DFT results

nitrogen on the oxygen site near the interface of a-HfO2 on a-In3GaZn2O8, 6.4 Å into the amorphous In3GaZn2O8 from interface 1 | hybrid DFT (HSE06) (remark: one site in one model; shallow levels aren't counted; includes a wider rearrangement of the stack) | lowest-formation-energy charge state with the Fermi level at the valence band edge of amorphous In3GaZn2O8 3 e | thermodynamically stable charge state for E_F at the a-In3GaZn2O8 CBM -1 e